Calculated properties

In₁₁Ni₂Co₅ in P1 by LDA → atomic volume 16.8 Å³/atom
MnTi₁₅C₁₀ in R3m by r2SCAN → atomic volume 12.3 Å³/atom
Ge2WN4 in P63/mmc by r2SCAN → atomic volume 11.5 Å³/atom
NiBBi in P1̄ by r2SCAN+rVV10 → atomic volume 17.6 Å³/atom